DFT results

According to r2SCAN+rVV10, a LiGa(100)/Mo3Ge(100) stack has an ideal work of separation of 3.08 J/m2, a shortest film–substrate distance of 2.46 angstrom and a work function difference (LiGa minus Mo3Ge) of -0.300 eV.

At the r2SCAN+rVV10 level, a rhombohedral Al2O3(01-12)/BaI2(001) stack, lattice match 2 shows an ideal work of separation of 0.567 J/m2, a shortest film–substrate distance of 2.70 angstrom and an interface dipole barrier of 0.443 eV.

At the r2SCAN+rVV10 with HSE06 band edges level, Pnma MoO3(100) on R-3m KPrO2(0001), fit 2 (remark: 4f levels left out) shows a valence-band edge of MoO3 above that of KPrO2 of -1.88 eV and a conduction-band edge of MoO3 above that of KPrO2 of -3.70 eV.

According to r2SCAN+rVV10 with HSE06 band edges, Cr(110) on PbF2(111) (fluorite structure) has an n-type Schottky barrier height of 2.29 eV.